Calculated properties

r²SCAN gives the neutral Si vacancy in Sc2W3Si4 (Pnma, No. 62) (Wyckoff position 4c at (0.3, 0.25, 0.14), Si-rich limit) an energy of formation of 2.55 eV.
r²SCAN gives the neutral Ge vacancy in HoPd2Ge2 (I4/mmm, No. 139) (Ge-rich conditions) an energy of formation of 1.80 eV.
r²SCAN gives a neutral Ba vacancy in Ba3Mo2O9 (R-3c) (Ba-rich) an energy of formation of 9.07 eV.
r2SCAN+rVV10 predicts that a neutral O vacancy in Ta2W2O11 (R-3m) (site 6c at 0 0 0.32, O-rich) has an energy of formation of 5.08 eV.
r²SCAN predicts that the neutral O vacancy in orthorhombic-I zirconia (Pbca, No. 61) (Wyckoff position 8c at (0.0, 0.02, 0.74), O-rich limit) has an energy of formation of 6.24 eV.
r²SCAN gives a neutral Ba vacancy in Ba5Ga5Sn (P-6m2) (site 2i at 2/3 1/3 0.21, Ba-rich) an energy of formation of 1.05 eV.
r²SCAN gives the neutral O vacancy in Zr8ON2 (C2/m, No. 12) (O-rich conditions) an energy of formation of 6.53 eV.
r²SCAN gives the neutral O vacancy in TiRu3O8 (Immm, No. 71) (Wyckoff site 4g, x = 0, y = 0.31, z = 0, oxygen-rich environment) an energy of formation of 3.39 eV.
r²SCAN predicts that the neutral Ga vacancy in Ti3GaC2 MAX phase (Ga-rich conditions) has an energy of formation of 2.70 eV.
r²SCAN gives the neutral O vacancy in Y3SbO7 (Cmcm, No. 63) (Wyck. 16h, x/a = 0.2, y/b = 0.38, z/c = 0.53, O-rich chemical potentials) an energy of formation of 4.00 eV.
r²SCAN gives a neutral O vacancy in Ag2CO3 (P21/m) (site 4f at 0.29 0.63 0.41, O-rich) an energy of formation of 3.35 eV.
r2SCAN+rVV10 gives the neutral Pb vacancy in PbTe2 (Pa-3, No. 205) (Pb-rich conditions) an energy of formation of 0.48 eV.
r²SCAN predicts that the neutral La vacancy in La3Ni (Pnma, No. 62) (under lanthanum-rich conditions, 8d position at fractional coordinates 0.16, 0.07, 0.68) has an energy of formation of 1.68 eV.
r²SCAN gives a neutral Au vacancy in ScAu (Pm-3m) (Au-rich) an energy of formation of 2.02 eV.
r²SCAN predicts that the neutral Rh vacancy in NiAs-type RhBi (Rh-rich conditions) has an energy of formation of 0.25 eV.
r²SCAN predicts that the neutral Cr vacancy in chromium phosphide (Pnma, No. 62) (Cr-rich conditions) has an energy of formation of 1.93 eV.
r²SCAN gives the neutral Ca vacancy in Ca2Si5N8 (Cc, No. 9) (4a position, fractional coordinates 0.11, 0.25, 0.7, calcium-rich environment) an energy of formation of 7.14 eV.
r2SCAN+rVV10 gives the neutral Bi vacancy in Ba2BiInS5 (Cmc2_1, No. 36) (Bi-rich conditions) an energy of formation of 3.57 eV.
r2SCAN+rVV10 predicts that a neutral S vacancy in AgVP2S6 (P2/c) (site 4g at 0.28 0.1 0.99, S-rich) has an energy of formation of 0.80 eV.
r2SCAN+rVV10 gives a neutral Te vacancy in AgMn2InTe4 (I-42m) (Te-rich) an energy of formation of 2.73 eV.
r²SCAN predicts that the neutral Zn vacancy in ordered ZnSe0.875S0.125 (F-43m, No. 216) (lattice site 16e, (x, y, z) = (0.13, 0.13, 0.13), at the Zn-rich chemical potential) has an energy of formation of 3.76 eV.
r²SCAN gives a neutral Si vacancy in SiC (P3m1) (site 1b at 1/3 2/3 0.2, Si-rich) an energy of formation of 7.59 eV.
r²SCAN predicts that the neutral Ba vacancy in BaIn2O4 (P2_1/c, No. 14) (lattice site 4e, (x, y, z) = (0.08, 0.24, 0.44), at the Ba-rich chemical potential) has an energy of formation of 8.77 eV.
r²SCAN gives the neutral N vacancy in La3Ni2B2N3 (I4/mmm, No. 139) (2b position, fractional coordinates (0, 0, 0.5), nitrogen-rich conditions) an energy of formation of 2.92 eV.
r²SCAN gives the neutral Lu vacancy in Lu6Ge4O17 (P2/c, No. 13) (Wyckoff site 4g, x = 0.45, y = 0.25, z = 0.03, lutetium-rich environment) an energy of formation of 13.87 eV.
r²SCAN gives the neutral Mg vacancy in NaMgAs (P4/nmm, No. 129) (Mg-rich conditions) an energy of formation of 3.41 eV.
r²SCAN gives a neutral Ba vacancy in Ba3CaIr2O9 (C2/c) (site 4e at 0 -0.0 0.25, Ba-rich) an energy of formation of 7.00 eV.
r²SCAN gives the neutral H vacancy in neodymium oxyhydride (P4/nmm, No. 129) (H-rich conditions) an energy of formation of 1.26 eV.
r²SCAN gives a neutral O vacancy in Ba7Ir6O19 (C2/m) (site 4i at 0.2 0 0.11, O-rich) an energy of formation of 2.80 eV.
r²SCAN predicts that the neutral Cu vacancy in famatinite Cu3SbS4 (2a position, fractional coordinates 0, 0, 0, copper-rich environment) has an energy of formation of 0.66 eV.
r2SCAN+rVV10 predicts that a neutral Ga vacancy in GaSe (P-6m2) (site 2g at 0 0 0.08, Ga-rich) has an energy of formation of 2.54 eV.
r²SCAN gives the neutral Nb vacancy in Ba3Nb5O15 (P4/mbm, No. 127) (Nb-rich chemical potentials, position 8j, (x, y, z) = (0.08, 0.21, 0.5)) an energy of formation of 4.99 eV.